DFT results

With r2SCAN, we obtain for the (110) surface of Ti2Ru5Al3 in P2/m (5.5 Å film) an E$_{surf}$ of 2.90 J m⁻².

Calculations on the rhombohedral Pd$_2$Ni$_2$Zn$_3$ (10$\bar{1}$1) surface in R$\bar{3}$m (10.5 Å slab) with HSE06 yield a workfunction of 4.03 eV.